First-principles data

Q: What does PW91 give for a neutral Al monovacancy in Ga2AlN3 (gallium aluminum nitride) (P3m1) (24-atom host supercell, chemical potentials taken from the elemental phases) (remark: doubtful: it includes the strain energy of another functional's geometry)?
A: The defect formation enthalpy ΔHf is 8.5 eV.

Task: estimate the PET-OMat-S (machine-learned potential) result for the (010) surface of Pb6S5Se (C2/m) (12.6 Å film).
Answer: surface energy 0.3 J m-2

Task: estimate the PBEsol result for Fe2HfO4 (iron hafnium oxide) (Fd-3m).
Answer: ΔHf -1.9 eV per atom

Q: What does PBEsol give for a nanosheet of B4C2TeSe (remark: doubtful)?
A: The WF is 3.1 eV.